tetragonal ZnCu$_{2}$Sr$_{2}$O$_{2}$Te$_{2}$ in I4/mmm by DFT (r2SCAN) -> density 6.41 g/cm³, energy above competing phases 55 meV/atom, cohesive energy 4.03 eV/atom
monoclinic AlTe (aluminum monotelluride) in C2/m by r²SCAN+rVV10 -> density 4.06 g/cm³, energy above competing phases 3 meV/atom, cohesive energy 3.55 eV/atom
cubic In$_{2}$Ge$_{2}$O$_{7}$ (indium germanate) in Fd$\bar{3}$m by DFT (r2SCAN) -> density 7.00 g/cm³, energy above competing phases -8 meV/atom, cohesive energy 4.79 eV/atom
monoclinic Au$_{14}$Zr$_{32}$C$_{16}$PS in P2$_{1}$/m by DFT (r2SCAN) -> density 9.14 g/cm³, energy above competing phases 80 meV/atom, cohesive energy 6.42 eV/atom, states at Fermi level 0.64 per eV per atom